Calculated properties

Task: estimate the hybrid DFT (HSE06) result for Ti4N2O5 in #108 (keeping the Zr4N2O5 lattice).
Answer: calculated minimum direct energy gap 2.745 eV and directional harmonic mean hole mass ⟨1/mh*⟩⁻¹ 1.599 m0

Q: What does HSE06+D3(BJ) give for C8H18N2O4 in #12 (at 4.5 GPa)?
A: The calculated minimum direct energy gap is 6.573 eV.